With r2SCAN meta-GGA, we obtain for Mg-doped wurtzite ZnO with Mg on 50% of cation sites ((0001) film, in-plane biaxial strain -3%, a single quasi-random Zn24Mg24O48 configuration) (remark: not checked against measurements) a static relative permittivity ε_r normal to c at constant strain of 6.48 and a c-axis static dielectric constant, strain-clamped of 7.13.